O6 Rb2 Se2 Zn1 (R$\bar{3}$m); r²SCAN shifted to the HSE06 gap; refractive index for 589 nm light polarised normal to the c axis: 1.86; refractive index n$_{c}$ at 589 nm: 1.71
Ga1 Mo2 O8 Tl1 (P$\bar{3}$m1); r²SCAN shifted to the HSE06 gap; refractive index for 589 nm light polarised normal to the c axis: 1.99; refractive index n$_{c}$ at 589 nm: 2.02